Simulation summary

We ran r²SCAN-D4//ωB97X-D3(BJ) on the gas-phase dissociative ionization e⁻ + TePh2 → TePh + Ph⁺ + 2 e⁻ (remark: not checked against measurements) and found that its thermochemical reaction threshold ΔE(0 K) is 10.70 eV. We ran PBE0-D3(BJ)//ωB97X-D3(BJ) on the gas-phase ion-pair formation e⁻ + Y(allyl)3 → Y(allyl)2⁺ + allyl⁻ + e⁻ (remark: not checked against measurements) and found that its thermochemical reaction threshold ΔE(0 K) is 7.67 eV. We ran ωB97M-V//ωB97X-D3(BJ) on the gas-phase DEA reaction NbCl5(C2H4) + e⁻ → NbCl4(C2H4)⁻ + Cl (remark: not checked against measurements) and found that its thermochemical reaction threshold ΔE(0 K) is -0.30 eV. We ran PBE0-D3(BJ)//ωB97X-D3(BJ) on the gas-phase ion-pair formation e⁻ + Mo(acac)3 → Mo(acac)2⁺ + acac⁻ + e⁻ (acac: acetylacetonato) (remark: not checked against measurements) and found that its thermochemical reaction threshold ΔE(0 K) is 7.14 eV. When the gas-phase dissociative electron attachment e⁻ + MgH(NEt2) → MgH + NEt2⁻ is calculated with B2GP-PLYP-D3(BJ)//ωB97X-D3(BJ) (remark: not checked against measurements), the thermochemical reaction threshold ΔE(0 K) is 2.40 eV. When the gas-phase dissociative ionization e⁻ + La(NH2)(OEt)2 → La(NH2)(OEt) + OEt⁺ (rearranged) + 2 e⁻ is calculated with r²SCAN-D4//ωB97X-D3(BJ) (remark: not checked against measurements), the thermochemical reaction threshold ΔE(0 K) is 10.86 eV. When the gas-phase dissociative electron attachment e⁻ + ZrCl3(hmds) → ZrCl2(hmds)⁻ + Cl (hmds: bis(trimethylsilyl)amido) is calculated with PBE0-D3(BJ)//ωB97X-D3(BJ) (remark: not checked against measurements), the thermochemical reaction threshold ΔE(0 K) is 4.06 eV. When the gas-phase ion-pair formation e⁻ + Nb(NtBu)Cl → Nb(NtBu)⁺ + Cl⁻ + e⁻ is calculated with CCSD(T)//ωB97X-D3(BJ) (remark: not checked against measurements; some of this molecule's thresholds have a large triples correction), the thermochemical reaction threshold ΔE(0 K) is 7.69 eV. When the gas-phase dissociative ionization e⁻ + Ta(NMe2)3 → Ta(NMe2)2 + NMe2⁺ (rearranged) + 2 e⁻ is calculated with PBE0-D3(BJ)//ωB97X-D3(BJ) (remark: not checked against measurements), the thermochemical reaction threshold ΔE(0 K) is 9.53 eV. When the gas-phase dissociative ionization e⁻ + Hf(SiCl3)(NMe2)3 → Hf(NMe2)3⁺ + SiCl3 + 2 e⁻ is calculated with PBE0-D3(BJ)//ωB97X-D3(BJ) (remark: not checked against measurements), the thermochemical reaction threshold ΔE(0 K) is 8.73 eV. We ran B2GP-PLYP-D3(BJ)//ωB97X-D3(BJ) on the gas-phase dissociative electron attachment e⁻ + PMe2(NiPr2) → PMe2 + NiPr2⁻ (remark: not checked against measurements) and found that its thermochemical reaction threshold ΔE(0 K) is 2.15 eV. When the gas-phase dissociative ionization e⁻ + GeH(NMe2)2 → GeH(NMe2)⁺ + NMe2 + 2 e⁻ is calculated with CCSD(T)//ωB97X-D3(BJ) (remark: not checked against measurements), the thermochemical reaction threshold ΔE(0 K) is 9.62 eV. When the gas-phase dissociative ionization e⁻ + SiBr(NMe2)3 → SiBr(NMe2)2 + NMe2⁺ (rearranged) + 2 e⁻ is calculated with r²SCAN-D4//ωB97X-D3(BJ) (remark: not checked against measurements), the thermochemical reaction threshold ΔE(0 K) is 9.75 eV. When the gas-phase dissociative electron attachment e⁻ + CoCp(C2Me2)(CO) → Co(C2Me2)(CO) + Cp⁻ (C2Me2: 2-butyne) is calculated with ωB97M-V//ωB97X-D3(BJ) (remark: not checked against measurements; the double hybrid and the other functionals disagree), the thermochemical reaction threshold ΔE(0 K) is 1.18 eV. We ran PBE0-D3(BJ)//ωB97X-D3(BJ) on the gas-phase dissociative electron attachment e⁻ + TeCl(NiPr2) → Te(NiPr2)⁻ + Cl (remark: not checked against measurements) and found that its thermochemical reaction threshold ΔE(0 K) is 1.31 eV. We ran B2GP-PLYP-D3(BJ)//ωB97X-D3(BJ) on the gas-phase dissociative electron attachment e⁻ + CoCp(CO)(py) → CoCp(CO)⁻ + pyridine (py: pyridine) (remark: not checked against measurements; a ground state's spin is unsure; spin-contaminated) and found that its thermochemical reaction threshold ΔE(0 K) is -0.40 eV. When the gas-phase ion-pair formation e⁻ + LaH(NEtMe)2 → LaH(NEtMe)⁺ (rearranged) + NEtMe⁻ + e⁻ is calculated with ωB97M-V//ωB97X-D3(BJ) (remark: not checked against measurements), the thermochemical reaction threshold ΔE(0 K) is 7.92 eV. We ran r²SCAN-D4//ωB97X-D3(BJ) on the gas-phase ion-pair formation e⁻ + TiF(NMe2) → TiF⁻ + NMe2⁺ (rearranged) + e⁻ (remark: not checked against measurements) and found that its thermochemical reaction threshold ΔE(0 K) is 8.75 eV. When the gas-phase dissociative ionization e⁻ + InMe(OSiMe3) → In(OSiMe3)⁺ + CH3 + 2 e⁻ is calculated with CCSD(T)//ωB97X-D3(BJ) (remark: not checked against measurements), the thermochemical reaction threshold ΔE(0 K) is 9.07 eV. When the gas-phase dissociative electron attachment e⁻ + SeMePh → SePh + CH3⁻ is calculated with B2GP-PLYP-D3(BJ)//ωB97X-D3(BJ) (remark: not checked against measurements), the thermochemical reaction threshold ΔE(0 K) is 2.53 eV. We ran PBE0-D3(BJ)//ωB97X-D3(BJ) on the gas-phase dissociative ionization e⁻ + Ta(NMe2)5 → Ta(NMe2)4 + NMe2⁺ (rearranged) + 2 e⁻ (remark: not checked against measurements) and found that its thermochemical reaction threshold ΔE(0 K) is 8.60 eV. When the reaction AuCl(PF3)(g) + e⁻ → Au(PF3)⁺(g) + Cl(g) + 2e⁻ is calculated with CCSD(T)//ωB97X-D3(BJ) (remark: not checked against measurements), the thermochemical reaction threshold ΔE(0 K) is 11.71 eV. We ran B2GP-PLYP-D3(BJ)//ωB97X-D3(BJ) on the hmds⁻ + SiF3 channel of dissociative electron attachment to gaseous SiF3(hmds) (hmds: bis(trimethylsilyl)amido) (remark: not checked against measurements) and found that its thermochemical reaction threshold ΔE(0 K) is 2.78 eV. We ran CCSD(T)//ωB97X-D3(BJ) on the TaCl3(OSiH3) + Cl⁺ + 2e⁻ channel in the electron ionization of gas-phase TaCl4(OSiH3) (remark: not checked against measurements) and found that its thermochemical reaction threshold ΔE(0 K) is 16.75 eV.